* monoclinic gallia, tin–zinc complex (Sn_Ga–Zn_Ga), in its lowest form at each charge: DFT-HSE06 (remark: the pair may not be bound; the supercell may bias an open shell's anisotropy; its two charges lie on unlike sites or axes; a charge isn't stable at this strain; not checked against measurements) transition level above the valence band top at +2% biaxial strain in the (001) plane (+2/+1) 0.434 eV